## Ga₄AlBAs₆ (No. 156)
DFT (PBEsol) results
average volume per atom: 21.2 Å^3/atom

## In2CO (R-3m)
DFT (PBEsol) results
average volume per atom: 14.7 Å^3/atom

## HfTiCSi (R3m)
DFT (r2SCAN) results
average volume per atom: 14.3 Å^3/atom

## Pd₂Al (No. 12)
DFT (r2SCAN) results
enthalpy of formation: -0.78 eV atom⁻¹

## Ti₅Co₃ (No. 123)
DFT (LDA) results
average DOS within approximately ±0.2 eV of the Fermi level: 1.016 states/eV per atom

## eta-AuSn₄ (No. 68), uniaxial strain ∥ [100]: +3.6%, transverse dimensions constant
DFT (PBEsol) results
remark: doubtful
E(ε) − E(0): 8.786 meV atom⁻¹

## Cu₃ZnAl₂ (No. 74), biaxially strained by -1.2% in the (001) plane
MACE-MPA-0 (machine-learned potential) results
average volume per atom: 12.9 Å^3/atom

## Pb₅Sn₂Se₇ (No. 71), Immm atomic arrangement with 43% mixed pairs
DFT (PBEsol) results
enthalpy of formation: -0.51 eV atom⁻¹

## Ba₃SnS₄ (No. 123)
BEEF-vdW results
electron effective mass m*: 0.25 mₑ

## Pt6Mn5Al (C2/m)
MACE-MPA-0 (machine-learned potential) results
remark: not the ground state; without LO-TO splitting
highest optical phonon frequency at Γ: 281 cm^-1

## Nb₂CrMn₃Co₆ (No. 12)
DFT (PBEsol) results
enthalpy of formation: 0.02 eV atom⁻¹

## LaSb (No. 194)
DFT (r2SCAN) results
density ρ: 4.987 g/cc
⟨d_NN⟩: 3.207 Å
lattice parameter along the a axis: 5.554 Å
c: 6.498 Å
minimum pair distance r_min around La sites: 3.207 Å